First-principles data

crystal  system  theory  remark  result
benzaldehyde adsorbed on dried amorphous SiO2, with strained, exposed Si and 1.4 free OH per nm²  associative (non-dissociative) adsorption at 0.69 nm⁻²  RPBE-D3//r2SCAN+rVV10  the same calculation in r2SCAN+rVV10 missed its lab check; one small patch, and a learned potential made the glass; the surface is metastable, as it has a lower form; at best metastable, as a reacted form is lower in r2SCAN+rVV10  Ead (negative values indicate attraction to the surface) -1.23 eV
ClF3 adsorbed on silicon (100)-(2×1) with one NH2 and one H on every dimer, the NH2 groups lined up on the same side of the row  associative (non-dissociative) adsorption at 0.85 nm⁻²  RPBE-D3//r2SCAN+rVV10  not checked against measurements; at best metastable, as a reacted form is lower in r2SCAN+rVV10  Ead (negative values indicate attraction to the surface) -1.18 eV
PH3 on a-HfO2 with 6.7 F per nm²  associative (non-dissociative) adsorption at 0.84 nm⁻²  rev-vdW-DF2//r2SCAN+rVV10  not checked against measurements; one small patch, and a learned potential made the glass; the surface is metastable, as it has a lower form; a bond of the surface opens  Ead (negative values indicate attraction to the surface) -0.75 eV
atomic Br adsorbed on fluorinated α-Al2O3(0001), with 15.3 bridging F per nm²  coverage 0.73 per nm²  ωB97M-V//r2SCAN+rVV10  not checked against measurements  Ead (negative values indicate attraction to the surface) -0.11 eV; ΔE_ads relative to ½ Br2(g) 0.91 eV
SiCl4 adsorption complex on clean Ru(0001)  associative (non-dissociative) adsorption at 0.99 nm⁻²  rev-vdW-DF2  the same calculation in r2SCAN+rVV10 missed its lab check; at best metastable, as a reacted form is lower in r2SCAN+rVV10  Ead (negative values indicate attraction to the surface) -0.60 eV
AlH3(N(CH3)3)/Mo(110)  -  r2SCAN+rVV10//rev-vdW-DF2  the same calculation in rev-vdW-DF2 missed its lab check; some starts fell apart, so it may be short-lived  adsorption energy, with more negative values meaning stronger binding -3.95 eV; ΔEf [Al(s), CH4(g), NH3(g), H2(g) reference] -1.03 eV